- PdNi4S8 (space group F-43m): DFT (r2SCAN) lattice constant a 9.540 angstrom, mass per unit volume 4.572 g/cm3, average nearest-neighbor distance 2.266 angstrom, closest atom–atom distance 2.255 angstrom
- Pb4CdS5 (space group I4/m): hybrid DFT (HSE06) lattice constant a 9.269 angstrom, cell parameter along the c axis 5.925 angstrom, mass per unit volume 7.187 g/cm3, average nearest-neighbor distance 2.791 angstrom, closest atom–atom distance 2.728 angstrom
- SrY2Te4 (space group Cmcm): DFT (r2SCAN) lattice constant a 4.429 angstrom, unit-cell edge length b 14.47 angstrom, cell parameter along the c axis 15.20 angstrom
- La5In3O (space group Fmmm), Pb-on-In substitution (PbIn) (9-fold site), 1 out of 12: DFT (r2SCAN) lattice constant a 12.19 angstrom, unit-cell edge length b 12.18 angstrom, cell parameter along the c axis 14.98 angstrom, avg. dopant–NN distance (9 neighbors) 3.404 angstrom, volume change per atom 0.066 %